Simulation summary

With DD-PBE0 on HSE06 geometries, we obtain for C on O's site next to Ta on Hf's site in HfZrO4 (Pc) (polar orthorhombic phase, Hf and Zr in alternate (001) planes, charge 0, spin 1/2, on the O site with 2 Hf and 1 Zr at a mean 2.11 Å, about C1 symmetry, nucleus: Ta with 1 C at 1.97 Å and 6 O at 2.04 to 2.26 Å, part of the defect, 1.97 Å from the atom with the most spin) (remark: transition-metal guests' couplings missed their lab check; this charge is never the stable one; much of the isotropic part may be the PAW potential's error; the PAW potential made test molecules' isotropic parts too large; the orbital term is left out, and may be large; the isotropic part lacks core polarization) an A_iso(¹⁸¹Ta) of -87.9 MHz.
With PBEsol on HSE06 geometries, we obtain for Ta on Hf's site in HfO2 (Pca21) (charge -2, spin 1/2, about C1 symmetry, nucleus: Ta with 6 O at 2.06 to 2.37 Å, part of the defect and with the most spin) (remark: transition-metal guests' couplings missed their lab check; this charge is never the stable one; much of the isotropic part may be the PAW potential's error; the PAW potential made test molecules' isotropic parts too large; the electron may be partly the host's own; the orbital term is left out, and may be large; the isotropic part lacks core polarization) an A_iso(¹⁸¹Ta) of -82.2 MHz.